DFT results

[r2SCAN] cubic Si (space group Fd-3m, No. 227), carbon interstitial at the 90° Shockley partial, Burgers vector 1/6⟨112⟩, line along ⟨110⟩, glide plane (111), core structure: glide set, with the single-period reconstruction, one defect per 15.4 Å of line (remark: not checked against measurements): (0/-1) transition level above the bulk valence band maximum for the defect at the dislocation core = 0.47 eV, charge transition level ε(+1/0) in the bulk, relative to the VBM = 0.12 eV, charge transition level ε(0/-1) in the bulk, relative to the VBM = 0.69 eV
[r2SCAN] SiC (space group P63mc), Ni on Si's site at the C core of the basal 90° Shockley partial, 4H polytype, Burgers vector 1/3⟨1-100⟩, line along ⟨11-20⟩, glide plane (0001), core structure: glide set, with the double-period reconstruction, one defect per 12.3 Å of line (remark: not checked against measurements): (0/-1) transition level above the bulk valence band maximum for the defect at the dislocation core = 1.02 eV, (-1/-2) transition level above the bulk valence band maximum for the defect at the dislocation core = 2.25 eV, charge transition level ε(+1/0) in the bulk, relative to the VBM = 0.33 eV, charge transition level ε(0/-1) in the bulk, relative to the VBM = 0.77 eV, charge transition level ε(-1/-2) in the bulk, relative to the VBM = 2.13 eV
[r2SCAN] cubic GaAs (space group F-43m, No. 216), S substituting for As at the As core of a 90° Shockley partial, Burgers vector 1/6⟨112⟩, line along ⟨110⟩, glide plane (111), core structure: glide set, with the double-period reconstruction, one defect per 16.0 Å of line (remark: not checked against measurements; includes the potential of a charged line, which depends on the cell): (-1/-3) transition level above the bulk valence band maximum for the defect at the dislocation core = 0.62 eV